DFT results

DFT (LDA) predicts that the point defect Te_N in Al6 C3 N2 (space group R-3m) (substituted fraction x = 1/8) (remark: doubtful: it includes the strain energy of another functional's geometry) has a substitution energy of 6.4 eV. DFT-r2SCAN predicts that Fe substituting for Pd (site 1 of 4) in MnPd9Ag2 (space group P4/mmm) (1 in 18) has a substitution energy of 0.1 eV. PET-OMat-S (machine-learned potential) gives the point defect W_Mo (site 1 of 3) in Mo3 S3 Te5 V1 (space group P1) (substituted fraction x = 1/6) (remark: doubtful: it includes the strain energy of another functional's geometry) a substitution energy of 0.4 eV. DFT-PBEsol predicts that Fe substituting for Ru in hcp Ru (space group P63/mmc) (1 in 36) has a substitution energy of 0.2 eV. r2SCAN+D3(BJ)-ATM gives Ga substituting for B in Sc2Rh5CuB2 (space group P4/mbm) (1 in 8) a substitution energy of 1.1 eV. DFT-HSE06 predicts that the point defect P_N in pyrite-type GeN2 (space group Pa-3) (substituted fraction x = 1/16) (remark: doubtful: it includes the strain energy of another functional's geometry) has a substitution energy of 2.5 eV. WC predicts that S substituting for P in CuAl3P2Se2 (space group P-4m2) (1 in 8) (remark: doubtful: it includes the strain energy of another functional's geometry) has a substitution energy of 0.2 eV. r2SCAN+SOC gives Al substituting for Zn (next to 12 Zn) in PdZn7 (space group Fm-3m) (1 in 28) (remark: doubtful: it includes the strain energy of another functional's geometry) a substitution energy of 0.2 eV. DFT-r2SCAN predicts that Sn substituting for Bi in Sr2LuBiO6 (space group R-3) (1 in 4) has a substitution energy of -0.9 eV. DFT-r2SCAN predicts that the point defect Cd_In in Au4 In2 Pd1 (space group Cmmm) (substituted fraction x = 1/8) has a substitution energy of 0.0 eV. DFT-HSE06 gives P substituting for Bi in Sc2Zr2BiAs (space group I4mm) (1 in 5) a substitution energy of -1.7 eV. PET-OMat-S (machine-learned potential) predicts that Ta substituting for W (next to 2 Ge and 8 Si) in WMoGeSi3 (space group P4/mmm) (1 in 8) has a substitution energy of -0.4 eV. DFT-r2SCAN predicts that the point defect Ni_Cu in Cu1 Se1 Sr1 Te2 Y1 (space group Cmcm) (substituted fraction x = 1/6) has a substitution energy of 0.6 eV. DFT (LDA) gives the point defect Hf_Y in a sheet of I3 Y1 (substituted fraction x = 1/8) (remark: doubtful: it includes the strain energy of another functional's geometry) a substitution energy of 3.0 eV. DFT-PBEsol predicts that the point defect Mg_Sn in stannite Cu2HgSnSe4 (space group I-42m) (substituted fraction x = 1/4) has a substitution energy of -0.8 eV. DFT-HSE06 predicts that the point defect Pb_Ga in Ga2 Se2 Te1 (space group I4_1md) (substituted fraction x = 1/12) (remark: doubtful: it includes the strain energy of another functional's geometry) has a substitution energy of 1.6 eV. DFT-r2SCAN gives the point defect Sn_Al in Al1 Ni4 (space group C2/m) (substituted fraction x = 1/6) a substitution energy of 1.3 eV. PET-OMat-S (machine-learned potential) gives the point defect As_Ni in δ-Al3Ni2 (substituted fraction x = 1/18) a substitution energy of 2.3 eV. DFT-r2SCAN predicts that the point defect Zr_Al in B8 AlAs (substituted fraction x = 1/18) has a substitution energy of -1.6 eV. WC gives the point defect Cl_F in F6 In1 La1 (space group Fm-3m) (substituted fraction x = 1/24) (remark: doubtful: it includes the strain energy of another functional's geometry) a substitution energy of 2.0 eV. PET-OMat-S (machine-learned potential) predicts that the point defect K_Cs (site 3 of 4) in Cs2 O2 Pb1 (space group P-1) (substituted fraction x = 1/16) has a substitution energy of 0.0 eV. DFT-HSE06 gives the point defect As_P in Ag1 Cu1 P1 S4 (space group I-4) (substituted fraction x = 1/5) (remark: doubtful: it includes the strain energy of another functional's geometry) a substitution energy of 1.1 eV. r2SCAN+SOC gives the point defect Cd_In (site 1 of 3) in In6 Ir1 (space group P4/mmm) (substituted fraction x = 1/24) (remark: doubtful: it includes the strain energy of another functional's geometry) a substitution energy of 0.0 eV. GAM gives the point defect Hg_Al in Al2 Co1 S4 (space group I4_1/amd) (substituted fraction x = 1/8) (remark: not the ground state) a substitution energy of 2.9 eV. r2SCAN+SOC gives the point defect Ge_Sb (site 5 of 7) in Al3 In4 Sb7 (space group Cm) (substituted fraction x = 1/21) (remark: doubtful: it includes the strain energy of another functional's geometry) a substitution energy of 0.8 eV. DFT-HSE06 predicts that the point defect Sb_Si in Ba2 Ga3 Si1 (space group P-6m2) (substituted fraction x = 1/4) has a substitution energy of -0.8 eV. DFT-HSE06 predicts that the point defect In_Ge (site 2 of 2) in ordered Sn0.25Ge0.75O2 (space group C2) (substituted fraction x = 1/6) (remark: doubtful: it includes the strain energy of another functional's geometry) has a substitution energy of 4.3 eV. DFT-r2SCAN predicts that the point defect Eu_Ba in Ba1 Si2 (space group P6/mmm) (substituted fraction x = 1/12) has a substitution energy of 0.0 eV. DFT-HSE06 predicts that Se substituting for Cl in a sheet of Li2HfCl6 (1 in 24) has a substitution energy of 2.9 eV. r2SCAN+SOC gives Ga substituting for Al (site 3 of 4) in NbMoCoAl9 (space group P312) (1 in 27) a substitution energy of 0.4 eV. r2SCAN+rVV10 gives the point defect Sc_Ca in Ca1 F4 Pd1 (space group I4/mcm) (substituted fraction x = 1/4) a substitution energy of -0.5 eV. DFT-HSE06 gives the point defect Ni_Pd (next to 2 Bi, 2 Mn and 8 Pd) in Bi1 Mn1 Pd6 (space group P4/mmm) (substituted fraction x = 1/24) (remark: doubtful: it includes the strain energy of another functional's geometry) a substitution energy of 0.1 eV.